Crystal & Symmetry & System & Theory & Remark & Result \\
\hline
intermetallic RuRhAl₂ & #123 & superlattice with 1/1 periodicity & r2SCAN & doubtful & DOS within ~0.4 eV of E_F 0.374 states/eV per atom \\
RbN₃ (rubidium nitride) & #123 & - & PBEsol & - & lowest optical-branch frequency at the BZ center (negative for an imaginary mode) 97.22 1/cm; average ε_∞ 2.538; orientationally averaged refractive index in the long-wavelength limit 1.593; Δn (n_e − n_o) 0.412 \\
CsCl-type RhAl & - & - & PBEsol & - & stiffness matrix element C44 120.3 GPa; ν_VRH 0.297; longitudinal wave speed c_L in a polycrystal 6.496 km/s; shear sound speed (polycrystalline) 3.490 km/s; elastic Debye temperature θ_D 491.7 K \\
wurtzite BeTe & - & - & PET-OMat-S (machine-learned potential) & - & isotropic average of the lattice thermal conductivity tensor at 300 K 60.41 W/m-K; 300 K lattice thermal conductivity (LTC) transverse to the c axis 61.57 W/m-K; c-axis component of the lattice thermal conductivity tensor at 300 K 58.10 W/m-K; Tr(κ_L)/3 at 300 K with zero isotopic mass variance 114.8 W/m-K \\